First-principles data

clean Mo(110), band of the skeletal bend at C bonded to three C and Ru (mixed with the rock of CH3 bonded to C; the highest in wavenumber of 3 such; one mode per cell) at the reacting site after the step Ru(dmbd)(CO)3 → Ru(dmbd)(CO)2* + CO* (dmbd = 2,3-dimethylbutadiene), 1.1 nm² per periodic cell by rev-vdW-DF2 (remark: such values missed their lab check in r2SCAN+rVV10; the product may have lower forms) -> harmonic wavenumber 582 cm-1
clean Rh(111), ordered monolayer of the thiol C12H23F3S (R-SH → RS* + ½ H2, R = 12,12,12-trifluorododecyl) by r2SCAN+rVV10 on rev-vdW-DF2 geometries (remark: not checked against measurements; a small difference, which magnifies errors) -> reaction energy per added molecule (on going from 3.22 to 4.02 per nm², negative if favourable) -3.3 eV, reaction energy per added molecule (on going from 4.02 to 4.60 per nm², negative if favourable) -2.4 eV
O on N's site near the interface of Si3N4 on the polar faces of GaN, 3.9 Å into the GaN from interface 1, the Ga face, (0001), of GaN against Si3N4 by TASK (remark: one site in one model; shallow levels aren't counted) -> stable charge across the gap of GaN 1 e
a-Al₂O₃/β-Ga₂O₃(2̄01), Al atom (bonded to 3 O at 1.79 to 1.93 Å; 1.7 Å from the defect's centre; 2.5 Å into the amorphous Al2O3 from the interface) at an O vacancy (charge 0; 1.9 Å into the amorphous Al2O3 from the interface) in a stack by HSE06 ΔSCF (remark: atoms' shifts narrowly missed their lab check; one small model of the interface; the glass has partly ordered; the frozen core made Al's shifts 12% off in test molecules) -> core-level Al 2p binding-energy shift (relative to the mean line inside the amorphous Al2O3 without the defect) -0.74 eV
ferroelectric orthorhombic Hf₀.₅Zr₀.₅O₂ (space group Pca21) with 1.56% of the anion sites occupied by S, unstressed, one Hf₁₆Zr₁₆O₆₃S SQS, uniform polarization inversion, SA-type oxygen displacement across the cation planes, Pbcm structure on the path by DFT-r2SCAN (remark: the same calculation in r2SCAN+rVV10 missed its lab check; real films switch at far lower fields) -> intrinsic coercive field from the path's steepest slope (forward) 15.1 MV/cm, intrinsic coercive field from the path's steepest slope (backward) 14.9 MV/cm
amorphous Ta₇₅Si₂₅ with one Ta atom replaced by Y, unweighted average over sites by PBEsol on r2SCAN geometries (remark: not checked against measurements; a learned potential made the glass) -> substitution energy (against bulk Y and bulk Ta) 1.71 eV
glassy Y₂O₃, reaction Y-O + H2 → Y-H + H-O of one molecule with one Y-O bond, 2.28 Å bond (low-product choice), Y attacked with 6 O neighbours, leaving O with 4 Y neighbours at 89°, 100° and 134° to the bond by PBE0-D3(BJ) on r2SCAN+rVV10 geometries (remark: a learned potential made the glass; the attacked bond doesn't fully break) -> theoretical gap of the cell at Γ (at the transition state) 6.19 eV, theoretical gap of the cell at Γ (in the product) 5.96 eV
wurtzite GaN, zinc-cadmium pair (Zn_{Ga}–Cd_{Ga}), spin magnetic moments of 1 and 0 μB in charge states -1 and -2, respectively, metastable in charge state -2 by HISS (remark: the pair isn't bound at some charges; such values missed their lab check) -> relaxation energy (charge -1, from the geometry of charge -2) 0.51 eV, Huang Rhys factor (charge -1, from the geometry of charge -2) 12, effective phonon energy (charge -1, along the -1/-2 configuration coordinate) 34 meV, relaxation energy (charge -2, from the geometry of charge -1) 0.60 eV, Huang Rhys factor (charge -2, from the geometry of charge -1) 13, effective phonon energy (charge -2, along the -1/-2 configuration coordinate) 39 meV
an adlayer of NH2 on Ir(100), 1.19 nm² cell by RPBE//rev-vdW-DF2 (remark: the surface itself rearranges; a forced packing, past saturation) -> mean formation energy per adsorbate (14.3 per nm², against NH3(g) and H2(g)) 0.71 eV
amorphous In-Ga-Zn-O (In:Ga:Zn = 1:2:1), O atom (bonded to 3 In and 1 Ga; 3.44 Å from the defect) at an O vacancy (charge 0; the missing O was bonded to 1 In and 2 Zn; nearest metals Zn at 1.6 Å, In at 1.6 Å, Zn at 1.9 Å, Ga at 3.4 Å and Ga at 3.6 Å) by DFT-r2SCAN (remark: such values missed their lab check; a learned potential made the glass) -> quadrupole coupling C_Q of ¹⁷O 2.07 MHz, field-gradient asymmetry η 0.55
a free-standing (010) film of 6 cation layers cut from polar orthorhombic (Pca21) ZrO2, polar axis c, 2×1 cell, bare, doped with 1 Al for Zr and 1 interstitial H per 54 Å² cell, dopants in the middle layers by r2SCAN+rVV10 (remark: not checked against measurements) -> solution energy (taking up corundum and H2O and giving off monoclinic ZrO2) 0.274 eV per Al, magnitude of the change on doping in the vacuum-level step 0.10 eV
reaction Pt(CH3)3(Cp)* → Pt(cyclo[CCHCHCHCH])(CH3)3* + H* on Si-terminated PtSi(011) (axes b < a < c) precovered with 3.8 CH3 per nm², slab cell with a surface area of 1.58 nm² by harmonic transition-state theory on RPBE//rev-vdW-DF2 (remark: may be too fast, as any rise to the separated fragments isn't counted; the reactant is unbound in this method, so this means little) -> log10 of the forward rate constant in s⁻¹ (200 °C) 2.6, log10 of the forward rate constant in s⁻¹ (300 °C) 4.6, log10 of the forward rate constant in s⁻¹ (400 °C) 6.0
β-Si₃N₄ (P6₃/m, No. 176), hydrogen-vacancy pair (Hᵢ–V_{N}), at the N site with 3 Si neighbors (average distance 1.73 Å), spin moment 1 μB in the +1 charge state and 0 μB in the 0 charge state, with the 0 charge state in a metastable structure by HISS + one-dimensional multiphonon theory with HSE06 coupling (remark: one charge is never the lowest (negative U); a lower electronic state was found; such values missed their lab check badly, and real capture can be far faster) -> direct multiphonon capture cross-section at 300 K (hole capture at charge 0) 1.5e-18 cm²
ZrN (Fm3̄m, No. 225), under (111)[11̄0] shear, all other stress components relaxed by DFT-r2SCAN (remark: not checked against measurements) -> engineering shear strain at the peak stress 24.5 %
monoclinic HfO2 (P21/c), interstitial Ni, net spin 1 μB at charge +3 and 0 μB at charge +2 by DFT-HSE06 (remark: such values missed their lab check) -> emission width at 0 K (electron capture at charge +3) 0.51 eV
amorphous Al2O3 on amorphous InGaZn4O7, added F atom (bonded to 2 Al at 1.75 to 1.96 Å with an angle of 100°; 1.8 Å into the amorphous Al2O3 from the interface) at an O vacancy with added 2 F (charge 0; 0.9 Å into the amorphous Al2O3 from the interface) in a stack by r2SCAN ΔSCF on HSE06 geometries (remark: atoms' shifts narrowly missed their lab check; one small model of the interface) -> core-level F 1s binding energy (on a scale that puts the mean O 1s line of the amorphous Al2O3 at 531 eV, calibrated to one measured line of each element) 685.92 eV
diamond-cubic Ge (Fd3̄m, No. 227), oxygen-fluorine pair (Oᵢ–Fᵢ), Cs-symmetric defect with net charge -1, using measured cell parameters by DFT-HSE06 (remark: the cell may be too small) -> mean distance from O to 2 Ge neighbours (for the defect's O, 64-site cell, one k-point) 1.767 Å, bond length F-Ge (the shortest at the defect, 64-site cell, one k-point) 2.220 Å
beta-Ga₂O₃, sulfur-nitrogen pair (S_{O}–N_{O}), charge +3, at a 3-fold site of O, C1 symmetry, atom: the defect's N, with 1 S and 3 Ga as neighbours by DFT-r2SCAN -> single-atom (Einstein) wavenumber (stiffest axis, with all other atoms held) 774 cm-1, single-atom (Einstein) wavenumber (middle axis, with all other atoms held) 604 cm-1, single-atom (Einstein) wavenumber (softest axis, with all other atoms held) 451 cm-1
InF₃ (011̄2) surface, ligand transfer F* + B(CH3)3 → CH3* + BF(CH3)2, which hands CH3 to a top In atom (originally bonded to 6 F), 1.17 nm² slab cell by HSE06-D3(BJ)//r2SCAN+rVV10 (remark: r2SCAN+rVV10 missed its lab check on barriers; a more strongly bound state lies off this path) -> overall barrier (largest rise from any state to a later one, desorption included) 0.65 eV
the gas-phase ion-pair formation e⁻ + Mg(SiMe3)Cl → MgCl⁻ + SiMe3⁺ + e⁻ by r2SCAN-D4//ωB97X-D3(BJ) (remark: not checked against measurements) -> thermochemical threshold energy at 0 K 7.09 eV
monoclinic As₂Se₃, substitutional carbon impurity at the selenium site, site 4e (2 × As, mean bond length 2.41 Å) by r2SCAN+rVV10 with HSE06 band edges (remark: a lower state may be missing; a charge may not be stable) -> transition level above valence band (+2/0) 0.14 eV, transition level below conduction band (+2/0) 1.85 eV
the reaction Hf(CH3O)* → Hf* + CH3O* on Si-terminated HfSi(210) (axes b < c < a) by r2SCAN+rVV10//rev-vdW-DF2 (remark: this method puts whole depositions too far uphill) -> reaction energy (each species adsorbed separately) 1.16 eV
V_Ga near the interface of pseudomorphic Al₀.₂₅Ga₀.₇₅N on GaN(0001), 4.2 Å into Al₀.₂₅Ga₀.₇₅N from interface 1, Ga-face (0001) GaN against Al₀.₂₅Ga₀.₇₅N, site bonded to 4 N by DFT-HSE06 (remark: one site in one model; this method missed its lab check) -> isotropic N-14 hyperfine coupling of the atom with the most spin (charge state -1) 17.3 MHz
one V atom on free-standing monolayer h-BN with a 21.8° tilt boundary of pentagons and heptagons, with N-N bonds, where it lands from above by r2SCAN+rVV10 (remark: this method missed its lab check) -> height above the sheet's mid-plane 2.28 Å